First-principles data

Task: estimate the ωB97X-D3(BJ) result for gaseous VCl3(NiPr2)⁻ (triplet, anion of: trichloro(diisopropylamido)vanadium).
Answer: Hirshfeld charge on V 0.26 e, charge on each chlorine atom by Hirshfeld partitioning -0.34 e, Hirshfeld charge on the diisopropylamido ligand -0.26 e, Hirshfeld spin density on V 1.82, Hirshfeld spin population per Cl atom 0.04 and summed Hirshfeld spin population over the diisopropylamido ligand atoms 0.02

Task: estimate the optB88-vdW on rev-vdW-DF2 geometries result for an ordered monolayer of the amine C10H6F17N (R-NH2 → RNH2*, R = 1H,1H,2H,2H-perfluorodecyl) on adsorbate-free TiN(100) (3.2 molecules/nm², 2 per cell) (remark: not checked against measurements; noisy by about 0.05 eV).
Answer: work function of the bare surface 3.19 eV

Task: estimate the r2SCAN with semicore states result for an O atom (bonded to 3 Ga at 1.82 to 2.03 Å) in amorphous Ga2O3 (defect-free quenched configuration #8) (remark: such values missed their lab check; a learned potential made the glass).
Answer: ¹⁷O quadrupole coupling constant (C_Q) 4.92 MHz

Q: What does DD-PBE0 on HSE06 geometries give for substitutional Bi on the La site in A-type La2O3 (charge +1, spin 1/2, about C3v symmetry, nucleus: O with 1 Bi at 2.14 Å and 3 La at 2.42 to 2.43 Å, 2.75 Å from the atom with the most spin) (remark: this charge is never the stable one)?
A: The a_iso(¹⁷O) is 5.03 MHz, the anisotropic ¹⁷O hyperfine coupling constant b (A∥ = a + 2b) is -0.95 MHz, the nuclear quadrupole coupling constant of ¹⁷O is -3.82 MHz and the spin-up minus spin-down electron count in the atom's Voronoi cell is 0.000 electrons.